DFT results

Compound, Symmetry, Method, Result
BiOsSb₁₄Te₂₄, "Cm, #8", r²SCAN+rVV10, volume 32.2 Å³ per atom
Ba8Ca8La8Bi7NbO48, C2/m, r²SCANh, formation energy -2.70 eV per atom
BiGaSe, "Pnma, #62", r²SCAN+rVV10, bulk modulus 34 GPa
Nb₂Ir₆B, "Fm3̄m, #225", r2SCAN meta-GGA, density 17.63 g/cm³; energy above competing phases 99 meV/atom; cohesive energy 7.40 eV/atom; states at Fermi level 0.51 per eV per atom
Sr₃Ag₄Ge₄, "Immm, #71", r2SCAN meta-GGA, density 6.23 g/cm³; energy above competing phases 49 meV/atom; cohesive energy 3.36 eV/atom; states at Fermi level 0.39 per eV per atom
Hg2Sb2O7, Fd-3m, GGA-PBEsol, bulk modulus 164 GPa
InAsSe, "Pnma, #62", r²SCAN+rVV10, binding energy of a hydrogen-like donor 21.3 meV; orbital radius of a hydrogen-like donor 26.3 Å; static permittivity that screens a point charge 12.5
Sb₂TeS₂, "R3m, #160", r²SCAN+rVV10, shear modulus 21 GPa; Young's modulus 52 GPa
AuRhTe₄, "C2/m, #12", r²SCAN+rVV10, density 8.84 g/cm³; energy above competing phases 24 meV/atom; cohesive energy 3.55 eV/atom; states at Fermi level 0.33 per eV per atom
CdZnSn₂As₄, "I4̄, #82", r2SCAN meta-GGA, density 5.54 g/cm³; energy above competing phases 7 meV/atom; cohesive energy 2.79 eV/atom
barium zinc oxysulfide (BaZnOS), "Cmcm, #63", r2SCAN meta-GGA, formation energy -2.06 eV per atom
AlVO₃, "R3c, #161", r²SCAN+U, calculated least direct gap 1.42 eV